Calculated properties

crystal; case; functional; remark; result
α-cristobalite SiO₂(101) with a single-silanol density of 4.9 nm⁻²; "reaction O-InEt2* + NH3 → O-InEt(NH2)* + C2H6 (co-reactant's ligand exchange; following O-H* + InEt3 → O-InEt2* + C2H6; the grafted In is bonded to one O and one OH of the surface), cell area 1.63 nm²"; r2SCAN+rVV10; "this method missed its lab check on barriers; a lower path may exist"; "activation barrier (from the adsorbed state) 1.08 eV; transition-state energy (relative to the separated reactants) 0.28 eV; reverse barrier (from the adsorbed products) 1.19 eV"
β-Si3N4(0001) with 6.0 NH2 and 6.0 NH per nm²; "reaction Si-N-H* + WF6 → Si-N-WF5* + HF (next cycle's ligand exchange; following N-H* + SiCl4 → N-SiCl3* + HCl and then N-SiCl3* + NH3 → N-SiCl2(NH2)* + HCl and then N-SiCl2(NH2)* + NH3 → N-SiCl(NH2)2* + HCl and then N-SiCl(NH2)2* + NH3 → N-Si(NH2)3* + HCl; the grafted Si is bonded to one NH of the surface), 1.50 nm² cell"; RPBE//r2SCAN+rVV10; r2SCAN+rVV10 missed its lab check on barriers; "activation barrier (from the adsorbed state) 0.57 eV; transition-state energy (relative to the separated reactants) 1.28 eV; reverse barrier (from the adsorbed products) 0.68 eV; overall barrier (largest rise from any state to a later one, desorption included) 1.28 eV"
AlN(10-10), with one NH2 on each top Al and one H on each top N; "reaction N-AlMe2* + H → N-AlMe(CH2)* + H2 (hydrogen abstraction by a radical; following N-H* + AlMe3 → N-AlMe2* + CH4; the grafted Al is bonded to one N and one NH2 of the surface), 0.93 nm² cell"; r2SCAN+rVV10; not checked against measurements; activation barrier (from the adsorbed state) 0.32 eV
glassy MgSiO₃; reaction Si-O + H2 → Si-H + H-O of one molecule with one Si-O bond, local geometry of one site picked for a low-energy final state: 1.62 Å bond from the attacked Si (4 O ligands) to the leaving O (bound to 1 Si and 2 Mg, angles to the bond 91° and 170°); rev-vdW-DF2 on r2SCAN+rVV10 geometries; "barely checked against measurements; a learned potential made the glass; other bonds change too; probably about 0.2 eV too low, to judge by coupled cluster on molecules; the search is unsure in glasses with a metal; includes the molecule's move from another atom, where it may react more easily"; activation barrier (from the molecule's lowest state beside the bond) 1.82 eV